DFT results

Task: estimate the optB86b-vdW on r2SCAN geometries result for vacancy-mediated Al diffusion in TiB2 (space group P6/mmm, hexagonal) (substitutional on the Ti site, paired with V_Ti) (remark: not checked against measurements; activation energies built on it missed their lab check).
Answer: Em in the (001) plane 5.56 eV, upper limit on the migration energy for diffusion in all three dimensions 8.67 eV and energy of the highest solute–vacancy exchange transition state above the lowest-energy solute–vacancy pair 1.85 eV

Q: What does r2SCAN give for W at the coincidence interface of Rh(111) with O-terminated α-quartz SiO2(0001) (one solute atom per 0.81 nm², matched at 13:4 surface cells, rotated by 13.9°, SiO2 strained by -1.5% and -1.5%) (remark: this method missed its lab check; an idealized interface, with no sites tried inside the SiO2; the host has moments that may be an artifact; the fracture surfaces are metastable; the bare oxygen-rich face may have a lower form)?
A: The Δ(2γ_int) per solute atom in the Rice-Wang model, solute on the Rh fracture surface (negative = embrittling) is 1.04 eV and the W_sep(segregated) − W_sep(clean), solute on the Rh free surface is 0.20 J/m^2.

Q: What does PBE0-D3(BJ)//ωB97X-D3(BJ) give for the gas-phase ion-pair formation e⁻ + MoCl3Br2 → MoCl3Br⁺ + Br⁻ + e⁻ (remark: not checked against measurements)?
A: The thermochemical reaction threshold ΔE(0 K) is 6.70 eV.

Q: What does r2SCAN+rVV10 give for the reaction HfCl4 → HfCl3* + Cl* (opening one of the surface's Si-N bonds) on amorphous Si3N4 with 4.3 F and 4.3 NH per nm² (1.16 nm² cell) (remark: its edge-sharing tetrahedra may be unusually reactive; one patch of a glass that a learned potential made; the slab has a lower form)?
A: The length of the new Hf-N bond in the product is 2.03 angstrom and the length of the new Cl-Si bond in the product is 2.07 angstrom.